Computed values

According to ωB97M-V/C-PCM//B3LYP-D4, the aqueous oxidation of the Si-C bond in Si(OH)F2-CH2SiH3, a cluster model of SiC or SiCO, by peracetic acid (3 extra explicit H2O, [etchant] = 1 M, multistep oxidation pathway) (remark: this method missed its lab check) has a Gibbs free energy of association of the separated reactants into the reactant complex at 25 °C of 27.6 kJ/mol, a Gibbs free energy of the first intermediate (adduct) relative to the separated reactants at 25 °C of 61.2 kJ/mol, a ΔG‡ of TS2 (Si–O bond making with H transfer, 25 °C) measured from the separated reactants of 91.0 kJ/mol, a ΔG of the second intermediate vs. separated reactants (adduct, 25 °C) of 45.9 kJ/mol and a free energy of the product complex with respect to the isolated reactants at 25 °C of -287.8 kJ/mol.
According to ωB97M-V/SMD//B3LYP-D4, the aqueous cleavage of the Si-N bond of SiF2-NH in the ring SiF2NH(SiH2NH) (a cluster model of silicon nitride) by water (3 further explicit waters, in pure water, associative path) (remark: this method missed its lab check) has a Gibbs free energy of association of the separated reactants into the reactant complex at 25 °C of 23.7 kJ/mol, a Gibbs free energy of the first transition state (Si-O bond formation) relative to the separated reactants at 25 °C of 25.5 kJ/mol, a Gibbs free energy of the first intermediate (adduct) relative to the separated reactants at 25 °C of 23.6 kJ/mol, a G(TS2, 3 H transfers) − G(separated reactants) at 25 °C of 27.6 kJ/mol, a ΔG of the second intermediate vs. separated reactants (adduct, 25 °C) of -72.1 kJ/mol and a ΔG(separated reactants → Si-N cleavage TS3) at 25 °C of -70.8 kJ/mol.
At the ωB97M-V/C-PCM//B3LYP-D4 level, the NH3-induced splitting of the Si–N bond in a water-solvated silicon nitride cluster (Si(NH2)3-NH2) (3 extra explicit H2O, [etchant] = 1 M, associative pathway) (remark: this method missed its lab check) shows a Gibbs free energy of association of the separated reactants into the reactant complex at 25 °C of 26.9 kJ/mol, a Gibbs free energy of the first transition state (Si-N bond formation) relative to the separated reactants at 25 °C of 66.6 kJ/mol, a Gibbs free energy of the first intermediate (adduct) relative to the separated reactants at 25 °C of 68.0 kJ/mol, a Gibbs free energy of the second transition state (H transfer) relative to the separated reactants at 25 °C of 86.4 kJ/mol, a ΔG of the second intermediate vs. separated reactants (adduct, 25 °C) of 76.3 kJ/mol and a G(TS3, H transfer) − G(isolated reactants) at 25 °C of 87.5 kJ/mol.
At the ωB97M-V/C-PCM//B3LYP-D4 level, the breaking of the silicon–nitrogen bond of Si(CH3)(NH2)2-NHSiH3, a cluster mimicking SiCN, by the F⁻ anion with the NH4⁺ cation in water (3 extra explicit H2O, [preassociated etchant] = 1 M, associative mechanism) (remark: this method missed its lab check) shows a Gibbs free energy of association of the separated reactants into the reactant complex at 25 °C of 24.2 kJ/mol, a Gibbs free energy of the first transition state (Si-F bond formation) relative to the separated reactants at 25 °C of 48.5 kJ/mol, a Gibbs free energy of the first intermediate (adduct) relative to the separated reactants at 25 °C of -6.3 kJ/mol, a ΔG of the second intermediate vs. separated reactants (adduct, 25 °C) of 55.4 kJ/mol, a G(TS3, H transfer) − G(isolated reactants) at 25 °C of 64.9 kJ/mol and a relative free energy ΔG of the adduct INT3 at 25 °C with the separated reactants as reference of 32.6 kJ/mol.
At the ωB97M-V/SMD//B3LYP-D4 level, aqueous Ga-N scission with OH⁻ as the etching species (Ga(OH)F(H2O)-NHGa(OH)2(H2O) cluster for GaN) (3 additional explicit water molecules, 1 M etchant, hydrolysis) (remark: this method missed its lab check; includes the metal's uptake of water; the metal may hold too few waters; forms with a further bridge, which can be much lower, were left out) shows a Gibbs free energy of association of the separated reactants into the reactant complex at 25 °C of -50.7 kJ/mol, a Gibbs energy of activation Δ‡G from separated reactants (gallium–nitrogen bond cleavage, T = 25 °C) of 3.7 kJ/mol and a free energy of the product complex with respect to the isolated reactants at 25 °C of -60.2 kJ/mol.
According to ωB97M-V/C-PCM//B3LYP-D4, the wet-etch step hydrolysing the Ge-H bond of GeH(SiH3)2-H (SiGe cluster model) with water and assisting H3PO4 (reactants plus 3 explicit H2O, etchant conc. 1 M, direct non-adduct route) (remark: this method missed its lab check) has a Gibbs free energy of association of the separated reactants into the reactant complex at 25 °C of 37.4 kJ/mol, a ΔG‡ vs. separated reactants (Ge–O formation, Ge–H cleavage, H transfer, 25 °C) of 152.5 kJ/mol and a free energy of the product complex with respect to the isolated reactants at 25 °C of 39.8 kJ/mol.
According to ωB97M-V/C-PCM//B3LYP-D4, the wet-etch step in which HF in water breaks the Si-O bond of the SiO2 cluster model Si(OH)3-OSi(OH)3 (4 extra explicit H2O, [etchant] = 1 M, associative pathway) (remark: this method missed its lab check) has a Gibbs free energy of association of the separated reactants into the reactant complex at 25 °C of 23.4 kJ/mol, a Gibbs free energy of the first transition state (Si-F bond formation) relative to the separated reactants at 25 °C of 63.2 kJ/mol, a Gibbs free energy of the first intermediate (adduct) relative to the separated reactants at 25 °C of 28.5 kJ/mol, a Gibbs free energy of the second transition state (H transfer) relative to the separated reactants at 25 °C of 34.9 kJ/mol, a ΔG of the second intermediate vs. separated reactants (adduct, 25 °C) of 30.6 kJ/mol and a ΔG(separated reactants → Si-O cleavage TS3) at 25 °C of 32.1 kJ/mol.
At the r2SCAN-D4/SMD//B3LYP-D4 level, the aqueous cleavage of the Si-O bond of Si(OSiH3)(OH)2-OH (a cluster model of SiO2) by F⁻ with NH4⁺ (3 further explicit waters, etchant at 1 mol/L, its parts already together, associative path) (remark: this method missed its lab check) shows a Gibbs free energy of association of the separated reactants into the reactant complex at 25 °C of 3.0 kJ/mol, a Gibbs free energy of the first transition state (Si-F bond formation) relative to the separated reactants at 25 °C of 39.8 kJ/mol, a Gibbs free energy of the first intermediate (adduct) relative to the separated reactants at 25 °C of 19.5 kJ/mol, a G(TS2, 2 H transfers) − G(separated reactants) at 25 °C of 36.4 kJ/mol, a ΔG of the second intermediate vs. separated reactants (adduct, 25 °C) of 42.3 kJ/mol and a Gibbs energy ΔG at 25 °C of transition state 3 (silicon–oxygen bond cleavage accompanied by hydrogen transfer) referenced to infinitely separated reactants of 49.6 kJ/mol.
According to ωB97M-V/C-PCM//B3LYP-D4, the aqueous oxidation of the Si-Si bond of SiF-Si at a corner of a ten-atom cage cut from silicon and capped with H, as on a (111) face (a cluster model of silicon) by H2SO5 (1 mol dm⁻³ preassociated etchant, 3 further water molecules treated explicitly, oxidation in one elementary step) (remark: this method missed its lab check) has a Gibbs free energy of association of the separated reactants into the reactant complex at 25 °C of 34.2 kJ/mol, a transition-state Gibbs free energy relative to separated reactants, formation of 2 Si-O bonds with Si-Si and O-O cleavage and 2 H transfers at 25 °C of 140.5 kJ/mol and a free energy of the product complex with respect to the isolated reactants at 25 °C of -472.4 kJ/mol.
According to ωB97M-V/C-PCM//B3LYP-D4, the breaking of the Si-N bond of the SiN_x model cluster Si(NH2)3-N(SiH3)2 by the H3PO4/H3O⁺ pair in water (3 extra explicit H2O, [preassociated etchant] = 1 M, associative mechanism) (remark: this method missed its lab check) has a Gibbs free energy of association of the separated reactants into the reactant complex at 25 °C of -22.0 kJ/mol, a Gibbs free energy of the first transition state (Si-O bond formation) relative to the separated reactants at 25 °C of -2.5 kJ/mol, a Gibbs free energy of the first intermediate (adduct) relative to the separated reactants at 25 °C of -85.1 kJ/mol, a ΔG of the second intermediate vs. separated reactants (adduct, 25 °C) of -56.1 kJ/mol, a TS3 free energy referenced to the free reactants (Si-O bond making, 25 °C) of -51.1 kJ/mol and a relative free energy ΔG of the adduct INT3 at 25 °C with the separated reactants as reference of -89.0 kJ/mol.
According to ωB97M-V/C-PCM//B3LYP-D4, the aqueous cleavage of the Si-O bond of Si(OH)2-O in the ring Si(OH)2O(SiH2O)4 (a cluster model of SiO2) by OH⁻ with N(CH3)4⁺ (3 extra explicit H2O, [preassociated etchant] = 1 M, associative mechanism) (remark: this method missed its lab check) has a Gibbs free energy of association of the separated reactants into the reactant complex at 25 °C of -35.9 kJ/mol, a free energy of TS1 (Si–O formation with H transfer) relative to the isolated reactants at 25 °C of 15.9 kJ/mol, a Gibbs free energy change for forming the intermediate adduct from the separated reactants at 25 °C of -19.7 kJ/mol, a Gibbs free energy change ΔG on going from the separated reactants to the second TS (Si–O scission) at 25 °C of 4.1 kJ/mol and a free energy of the product complex with respect to the isolated reactants at 25 °C of -39.2 kJ/mol.
According to LC-ωPBE-D3(BJ)/SMD//B3LYP-D4, the aqueous oxidation of the Si-H bond of Si-H on the dimer of a nine-atom cage cut from Si(100) and capped with H (a cluster model of silicon) by H2O2 with F⁻ (3 extra explicit H2O, preassociated etchant at 1 mol/L, multistep oxidation) (remark: this method missed its lab check) has a Gibbs free energy of association of the separated reactants into the reactant complex at 25 °C of 19.7 kJ/mol, a ΔG‡(TS1) relative to separated reactants (Si–O formation + 2 H transfers, 25 °C) of 87.2 kJ/mol, a Gibbs free energy change for forming the intermediate adduct from the separated reactants at 25 °C of 85.6 kJ/mol, a ΔG(25 °C) for separated reactants → TS2 (Si–H and O–O cleavage with H–O formation and H transfer) of 154.8 kJ/mol and a free energy of the product complex with respect to the isolated reactants at 25 °C of -383.6 kJ/mol.